Computed values

AM05 run on RbLiTe (P4/nmm), neutral H interstitial, 48-atom cell, from the pure elements (remark: doubtful: it includes the strain energy of another functional's geometry) finished: formation energy E_f = 1.95 eV